First-principles data

1. orthorhombic TaNiSi (#62): r2SCAN meta-GGA bulk modulus 238 GPa
2. rhombohedral Au₃Sn₄ (#166): r2SCAN+rVV10 bulk modulus 86 GPa
3. orthorhombic SrAg₂ (#74): DFT (PBEsol) bulk modulus 51 GPa
4. monoclinic Li₃Zn₂SbO₆ (#12): r2SCAN+rVV10 bulk modulus 119 GPa
5. rhombohedral CrGeO₂ (#166): r2SCAN meta-GGA bulk modulus 148 GPa
6. Ta6W3Ru (P21/m): r2SCAN meta-GGA bulk modulus 251 GPa
7. hexagonal YMgGa (#189): r2SCAN+rVV10 bulk modulus 66 GPa
8. hexagonal Cs₆MgTe₄ (#186): r2SCAN+rVV10 bulk modulus 14 GPa
9. orthorhombic YOs₂SiC (#63): r2SCAN+rVV10 bulk modulus 228 GPa
10. monoclinic KPb₄Se₅ (#12): r2SCAN+rVV10 bulk modulus 45 GPa
11. Ac7Rh5 (C2/m): r2SCAN meta-GGA bulk modulus 54 GPa
12. inverse perovskite Nd₃PbN: r2SCAN meta-GGA bulk modulus 82 GPa
13. AgZn7Ni8O16 (R-3m): r2SCAN+U bulk modulus 198 GPa
14. orthorhombic Sc₄HfN₅ (#71): DFT (PBEsol) bulk modulus 228 GPa
15. Sc2MoO6 (P321): r2SCAN+rVV10 bulk modulus 170 GPa
16. tetragonal Ba₃P₂ (#122): r2SCAN+rVV10 bulk modulus 31 GPa
17. tetragonal LaAuBi₂ (#129): r2SCAN meta-GGA bulk modulus 63 GPa
18. triclinic Pr₁₂Si₅Se₂₈ (#1): r2SCAN+rVV10 bulk modulus 59 GPa
19. tetragonal CaTi₂Ir₂ (#139): r2SCAN meta-GGA bulk modulus 137 GPa
20. monoclinic Ni₂PtSn₄ (#12): r2SCAN+rVV10 bulk modulus 124 GPa
21. cubic Ca₃GaO (#221): r2SCAN meta-GGA bulk modulus 56 GPa
22. rhombohedral SrPb₃S₄ (#166): r2SCAN+rVV10 bulk modulus 59 GPa
23. ScCu2 (I4/mmm): DFT (PBEsol) bulk modulus 116 GPa
24. cubic Ti₂NbSn (#225): r2SCAN meta-GGA bulk modulus 128 GPa